compound; system; theory; shortest Ta-F bond distance [Å]; max. Ta-F bond distance [Å]; Ta–N bond length to the surface [Å]; vertical distance above the highest heavy atom of the adsorbate-free surface [Å]
bare TiN(100); Ta atom (bonded to 5 F, and to N of the surface) of intact adsorbed TaF5, coverage 0.86 per nm²; r²SCAN+rVV10; 1.90; 1.97; 2.03; 2.1